First-principles data

With r²SCAN-D4//ωB97X-D3(BJ), we obtain for the gas-phase dissociative electron attachment e⁻ + BCl2(Me-amd) → BCl(Me-amd)⁻ + Cl (Me-amd: N,N'-dimethylacetamidinato) (remark: not checked against measurements) a thermochemical threshold energy at 0 K of 3.98 eV.